With LAK on r2SCAN geometries, we obtain for an O atom (bonded to 4 In; 3.59 Å from the defect) at an O vacancy holding one H (charge +1; as H on metal; the missing O was bonded to 2 In and 1 Zn; nearest metals In at 2.1 Å, In at 2.1 Å, Zn at 2.7 Å, Zn at 3.6 Å and Zn at 3.6 Å) in low-density amorphous structure of InGaZnO₄ at 5.53 grams per cubic centimetre (remark: such values missed their lab check; a learned potential made the glass) a nuclear quadrupole coupling constant C_Q of ¹⁷O of 2.17 MHz.
With HSE06 on r2SCAN geometries, we obtain for an O atom (of a hydroxyl; neighbours Zn at 2.06 Å (which has 4 O), In at 2.23 Å (5 O), In at 2.42 Å (6 O); H at 0.978 Å; 0.98 Å from the defect) at interstitial H (charge +1; as a hydroxyl; nearest metals Zn at 2.5 Å, In at 2.7 Å, In at 2.8 Å, In at 3.2 Å and In at 3.2 Å) in amorphous mixed oxide of indium, gallium and zinc in the atomic proportions 2:1:1 (remark: such values missed their lab check; a learned potential made the glass) a nuclear quadrupole coupling constant C_Q of ¹⁷O of -5.73 MHz and a ηQ of 0.16.